Computed values

r²SCANh run on fluorite uranium dioxide finished: theoretical E_gap = 1.8 eV [experiment: band gap = 2.3 eV]
optB86b-vdW run on Pb4B2O10S (space group P21/c, #14) finished: theoretical E_gap = 3.0 eV [experiment: band gap = 4.03 eV (monoclinic)]